Si dangling bond (backed by three O) with added O near the interface of SiO2 on Si(001), 3.1 Å into the a-SiO2 from interface 1; HISS (remark: one site in one model; the site was built around H, so may be tight; a lower structure may be missing; the defect moves or rebonds away from this site; not checked against measurements); energy released on binding a free O atom, with the defect in charge state -1 both before and after 7.65 eV; binding energy E_b with respect to a free O atom (E_F at the Si VBM, E_b > 0 if bound) 5.33 eV; binding energy E_b with respect to a free O atom (E_F at Si mid-gap, E_b > 0 if bound) 6.46 eV; O detachment energy to a free atom (electron chemical potential at the Si conduction band bottom, positive if bound) 7.17 eV
O added to a threefold-coordinated Si atom (bonded to three C) near the interface of SiO2 with the polar surfaces of 4H-SiC, d = 0.8 Å into 4H-SiC, interface 1: SiO2/Si-face 4H-SiC(0001); HISS (remark: one site in one model; the site was built around H, so may be tight; a lower structure may be missing; the passivant also bonds to other atoms; not checked against measurements); energy released on binding a free O atom, with the defect in charge state -1 both before and after 7.11 eV; binding energy with respect to free atomic oxygen for a mid-gap Fermi level in 4H-SiC (positive means favourable) 5.25 eV; energy cost of removing the bound O as a free atom with E_F at the conduction band edge of 4H-SiC 7.11 eV
Si dangling bond (backed by two Ge and one O) with added O near the interface of HfO2/SiO2 on Si0.75Ge0.25(001) strained to Si, 0.4 Å into Si0.75Ge0.25 from interface 4, the lower-side (001) Si0.75Ge0.25–SiO2 interface; HSE06 (remark: one site in one model; the site was built around H, so may be tight; a lower structure may be missing; not checked against measurements); energy released on binding a free O atom, with the defect in charge state +1 both before and after 5.68 eV; energy released on binding a free O atom, with the defect in charge state 0 both before and after 5.67 eV
a Ga dangling bond (backed by three N) with added O near the interface of SiO2 on the polar faces of GaN, 0.6 Å into the GaN from interface 1, the Ga face, (0001), of GaN against SiO2; HSE06 (remark: one site in one model; the site was built around H, so may be tight; a lower structure may be missing; the passivant also bonds to other atoms; a nearby site is lower; a lower state of another sort isn't counted; not checked against measurements); energy released on binding a free O atom, with the defect in charge state +1 both before and after 2.11 eV; oxygen binding energy referenced to the free atom (Fermi energy at the GaN valence-band maximum, positive if favourable) 2.11 eV